Calculations on InGaPAs in Pm (superlattice period 1 + 1) with DFT-PBE yield a cell volume per atom of 25 Å^3/atom. With DFT (LDA), we obtain for Bi<sub>2</sub>ScFeO<sub>6</sub> in R3 (superlattice period 1 + 1) a cell volume per atom of 13 Å^3/atom. With DFT-PBE, we obtain for KLiClI in R3m a cell volume per atom of 30 Å^3/atom. With rev-vdW-DF2, we obtain for Sn₂Ge₂TeSSe₂ in Pm (3 + 3 superlattice) a cell volume per atom of 26 Å^3/atom.